Crystal, Space group, Method, Remark, Result
C₁₁H₁₅Cl₂NO₂, "P2₁, monoclinic", r2SCAN+rVV10, -, ΔEf -0.32 eV per atom
Pr2OCl3, C2/m, HSE06, 4f levels left out, calculated band gap 1.68 eV
Ba2Zn5Ge, Cmcm, r2SCAN, -, wavelength of the dip in R(λ) 440 nm; reflectance at the dip 49 %
V₂FeRh, "Pmma, orthorhombic", r2SCAN, -, (ρλ)_max (worst transport axis) 90.7 ×10⁻¹⁶ Ω m²
CuPtCl₄, "C2/c, monoclinic", r2SCAN+U+rVV10, -, closest Cu–Cl contact distance 2.26 Å; closest Pt–Cl contact distance 2.29 Å
ScZrPd₂Sn₂, "R3m, rhombohedral", r2SCAN, -, modulus of rigidity 44.8 GPa; Young's modulus (Y) 119 GPa; Poisson ratio 0.33; mass density 7.54 g cm⁻³; B 115 GPa; AU 0.02
Pb₂VOF₆, "C2/c, monoclinic", r2SCAN+U, -, average atomic basin volume of lead from Bader analysis 20.8 Å^3; average atomic basin volume of vanadium from Bader analysis 7.2 Å^3; average atomic basin volume of oxygen from Bader analysis 16.6 Å^3; average atomic basin volume of fluorine from Bader analysis 13.6 Å^3
CoNiCuSi, F-43m, HSE06, -, calculated band gap 0.00 eV
K₂MgZn₃F₁₂, "R3̄m, rhombohedral", r2SCAN, -, calculated band gap 0.00 eV
Cs₂SrVI₆, "Fm3̄m, cubic", r2SCAN+U+rVV10, -, energy above hull (E_hull) 53 meV/atom; mass density 4.43 g cm⁻³; heat of formation with spin-orbit effects included -1.492 eV per atom
YPtAg, "P1̄, triclinic", r2SCAN, -, average volume per atom 20.4 A^3/atom
Sc2TiMnSi2, P-4m2, r2SCAN, -, magnetic moment on the scandium atom -0.15 μB; magnetic moment on the titanium atom -0.89 μB; magnetic moment on the manganese atom 3.12 μB
Ca₃Ni₄Si₂, "C2/m, monoclinic", r2SCAN, -, width of the hyperbolic frequency range 0.14 eV; average interband ε₂ between 800 and 2500 nm 25
Y5NS5, C2/m, r2SCAN, -, Drude plasma frequency 3.76 eV; root mean square (RMS) electron velocity on the Fermi surface 6.61 ×10⁵ m/s; product of resistivity and mean free path 23.8 ×10⁻¹⁶ Ω m²; lowest Drude plasma frequency 3.29 eV; maximum Drude plasma frequency 4.21 eV; resistivity scaling figure of merit ρλ for the best axis 19.8 ×10⁻¹⁶ Ω m²
C₉H₁₆BF₄FeN₅O₃, "Cc, monoclinic", r2SCAN+rVV10, -, number of 3d electrons per iron atom in filled states 6.3; band center ε_3d − E_VBM of occupied Fe states -2.07 eV; number of 2p electrons per boron atom in filled states 0.8; band center ε_2p − E_VBM of occupied B states -6.21 eV; number of 2p electrons per carbon atom in filled states 3.0; band center ε_2p − E_VBM of occupied C states -4.40 eV
BaLa2CuO5, I4cm, r2SCAN+U, -, average atomic basin volume of barium from Bader analysis 23.4 Å^3; average atomic basin volume of lanthanum from Bader analysis 17.4 Å^3; average atomic basin volume of copper from Bader analysis 11.2 Å^3; average atomic basin volume of oxygen from Bader analysis 13.7 Å^3